Simulation summary

At the PBE0-D3(BJ) level, the gas-phase reaction Zn(iPr-amd)(C2H5) → Zn(C2H5) + iPr-amd (iPr-amd: N,N'-diisopropylacetamidinate) (remark: not checked against measurements) shows a ΔH_298K of reaction of 344.7 kJ mol⁻¹ and an entropy of reaction at 298 K and 1 bar of 191 J/(mol K). At the ωB97M-V//PBE0-D3(BJ) level, the gas-phase reaction WCp2H2 + H2O → WCp2H(OH) + H2 (remark: not checked against measurements) shows a ΔH_298K for the reaction of 33.0 kJ mol⁻¹, a Δ_rG (298 K, 1 bar) of 42 kJ mol⁻¹, a Δ_rG (500 K, 1 bar) of 47 kJ mol⁻¹ and a Δ_rG (700 K, 1 bar) of 51 kJ mol⁻¹. At the r²SCAN-D4//PBE0-D3(BJ) level, the gas-phase reaction RhHCl2 → RhCl + HCl (remark: not checked against measurements; a ground state's spin is unsure; spin-orbit coupling is treated only roughly) shows a ΔH_298K for the reaction of 166.7 kJ mol⁻¹. At the r²SCAN-D4//PBE0-D3(BJ) level, the gas-phase reaction TiCp2Me2 + SiH4 → TiCp2HMe + SiH3Me (remark: not checked against measurements) shows a ΔH_298K for the reaction of -28.0 kJ mol⁻¹. At the PBE0-D3(BJ)//ωB97X-D3(BJ) level, gas-phase protolytic ligand exchange between NbCl5 and HN(CH3)2 forming Nb(N(CH3)2)Cl4 and HCl (remark: the same calculation in ωB97M-V missed its lab check on transition metals' reaction enthalpies) shows a 298 K reaction enthalpy of -4.1 kJ mol⁻¹. According to ωB97M-V//ωB97X-D3(BJ), the gas-phase protolysis MoH2Cp2 + CH3OH → MoH2(CH3O)Cp + CpH (remark: this method missed its lab check on transition metals' reaction enthalpies) has a 298 K reaction enthalpy of 143.0 kJ mol⁻¹, a ΔG_rxn (100 °C, 1 bar) of 128.8 kJ mol⁻¹, a ΔG_rxn (200 °C, 1 bar) of 125.7 kJ mol⁻¹, a ΔG_rxn (300 °C, 1 bar) of 122.6 kJ mol⁻¹ and a ΔG_rxn (400 °C, 1 bar) of 119.7 kJ mol⁻¹. At the ωB97M-V//ωB97X-D3(BJ) level, gas-phase ligand exchange between RhCl(CO)2 and AlI3 to form RhI(CO)2 and AlClI2 (remark: not checked against measurements) shows a 298 K reaction enthalpy of -40.0 kJ mol⁻¹, a ΔG_rxn (100 °C, 1 bar) of -43.6 kJ mol⁻¹, a ΔG_rxn (200 °C, 1 bar) of -44.7 kJ mol⁻¹, a ΔG_rxn (300 °C, 1 bar) of -45.8 kJ mol⁻¹ and a ΔG_rxn (400 °C, 1 bar) of -46.9 kJ mol⁻¹. At the ωB97M(2)//PBE0-D3(BJ) level, the gas-phase reaction HfCl3(OtBu) → HfCl3(OH) + Me2C=CH2 (remark: not checked against measurements) shows a ΔH_298K for the reaction of 89.6 kJ mol⁻¹. At the PW6B95-D3(BJ)//ωB97X-D3(BJ) level, the gas-phase protolysis NbCl5 + N2H4 → Nb(NH2NH)Cl4 + HCl (remark: the same calculation in ωB97M-V missed its lab check on transition metals' reaction enthalpies) shows a 298 K reaction enthalpy of -35.9 kJ mol⁻¹. According to r²SCAN-D4//ωB97X-D3(BJ), the gas-phase insertion pathway from NbBr5 + SiH2 to Nb(SiH2Br)Br4 (remark: the same calculation in ωB97M-V missed its lab check on transition metals' reaction enthalpies; the bond is only partly broken in the product) has a 298 K reaction enthalpy of -237.0 kJ mol⁻¹. At the r²SCAN-D4//ωB97X-D3(BJ) level, the gas-phase protolysis WH2Cp2 + HI → WHCp2I + H2 (remark: the same calculation in ωB97M-V missed its lab check on transition metals' reaction enthalpies) shows a 298 K reaction enthalpy of -72.3 kJ mol⁻¹. According to ωB97M-V//PBE0-D3(BJ), the gas-phase reaction CH3CH2NHCH3 → CH3NHCH2 + CH3 has a ΔH_298K of reaction of 341.2 kJ mol⁻¹.